With ωB97M-V with measured sublimation enthalpies and rev-vdW-DF2's formation energy of the solid, we obtain for the reaction 5 MoI4(g) + 38/3 SiH3Cl(g) → Mo5Si3(s) + 20/3 SiClI3(g) + 3 SiCl2(g) + 19 H2(g) (remark: this method missed its lab check) a change in enthalpy on reaction, ΔH, at 298 K of -13.66 eV. Calculations on a surface Ni atom (bonded to 4 Si, and to N and Co of the adsorbate; level with the adsorbate-free surface's top heavy atom) beside intact adsorbed Co(CO)3(NO) on bare, unpassivated NiSi(010) (space group No. 62, Pnma setting, b shortest) (coverage 0.89 per nm²) with r²SCAN+rVV10 (remark: the thin slab distorts; the surface is metastable, as it has a lower form; partly dissociated, with a bond stretched by over 18%; a bond of the surface opens) yield a shortest Ni–Si bond length of 2.28 Å, a longest Ni-Si bond distance of 2.34 Å, a distance from surface Ni to the bonded N atom of the adsorbate of 2.01 Å and a distance from surface Ni to the bonded Co atom of the adsorbate of 2.63 Å. Calculations on a Mo atom (in ClMoO2; bonded to 2 O and Cl, and to 2 O of the surface) of the adsorbed product of the step O-H* + MoO2Cl2 → O-MoO2Cl* + HCl on hydroxyl-covered anatase TiO2(001) with a terminal OH density of 4.7 × 10¹⁴ cm⁻² (coverage 0.78 per nm²) with r²SCAN+rVV10 (remark: the real surface's full reconstruction is left out; the product may have lower forms) yield a shortest Mo–O bond length of 1.68 Å, a longest Mo-O bond distance of 1.81 Å, a r(Mo-Cl) of 2.25 Å, a smallest r(Mo–O) to a substrate atom of 1.82 Å, a longest adsorbate–surface Mo–O bond of 2.22 Å and a height above the topmost non-hydrogen atom of the adsorbate-free surface of 0.9 Å. With transition-state theory on optB88-vdW//r²SCAN+rVV10, we obtain for the reaction O-H* + Hf(NEtMe)4 → O-Hf(NEtMe)3* + HNEtMe (Hf(NEtMe)4 = tetrakis(ethylmethylamido)hafnium) at a full inhibitor layer of acetic acid (bound by AcOH + OH* → C2H3O2* + H2O; 3.4 per nm²) on amorphous SiO2 with 4.1×10¹⁴ OH/cm² (1.45 nm² cell, gas at 10 Pa) (remark: not checked against measurements; from a constrained structure, not a true saddle; one patch of a glass that a learned potential made; the slab has a lower form; with estimated vibrations) a log10 of the net turnover frequency in s⁻¹ at 150 °C, neglecting competing reactions of -0.2, a log10 of the net turnover frequency in s⁻¹ at 250 °C, neglecting competing reactions of -1.7 and a log10 of the net turnover frequency in s⁻¹ at 350 °C, neglecting competing reactions of -2.7.